## dissociative (e,2e) reaction of gas-phase TaClBr3 leading to neutral TaBr3 and the Cl⁺ ion
B2GP-PLYP-D3(BJ)//ωB97X-D3(BJ) results
remark: not checked against measurements; a ground state's spin is unsure
thermodynamic energy threshold E_thr at 0 K: 17.46 eV

## gas-phase ion-pair formation e⁻ + 4-CF3C6H4NH2 → C7H6F2N⁺ (SMILES Nc1ccc([C](F)F)cc1) + F⁻ + e⁻, parent molecule: 4-(trifluoromethyl)aniline
PBE0-D3(BJ)//ωB97X-D3(BJ) results
remark: not checked against measurements
thermodynamic energy threshold E_thr at 0 K: 7.68 eV

## dissociative electron capture by gaseous HfOI2 to give HfOI + I⁻
ωB97M-V//ωB97X-D3(BJ) results
remark: not checked against measurements
thermodynamic energy threshold E_thr at 0 K: 0.65 eV

## the gas-phase ion-pair formation e⁻ + MoOClBr → MoClBr⁺ + O⁻ + e⁻
B2GP-PLYP-D3(BJ)//ωB97X-D3(BJ) results
remark: not checked against measurements
thermodynamic energy threshold E_thr at 0 K: 13.95 eV

## gas-phase ion-pair formation e⁻ + Ta(CH2Ph)Cl4 → Ta(CH2Ph)Cl3⁺ + Cl⁻ + e⁻
B2GP-PLYP-D3(BJ)//ωB97X-D3(BJ) results
remark: not checked against measurements
thermodynamic energy threshold E_thr at 0 K: 6.53 eV

## gas-phase ion-pair formation e⁻ + Li(allyl) → Li⁺ + allyl⁻ + e⁻
CCSD(T)//ωB97X-D3(BJ) results
remark: not checked against measurements
thermodynamic energy threshold E_thr at 0 K: 7.06 eV

## the gas-phase ion-pair formation e⁻ + ReO2(OH) → ReO(OH)⁺ + O⁻ + e⁻
r²SCAN-D4//ωB97X-D3(BJ) results
remark: not checked against measurements
thermodynamic energy threshold E_thr at 0 K: 13.97 eV

## the gas-phase dissociative electron attachment e⁻ + SO3 → SO2⁻ + O
CCSD(T)//ωB97X-D3(BJ) results
remark: not checked against measurements
thermodynamic energy threshold E_thr at 0 K: 2.32 eV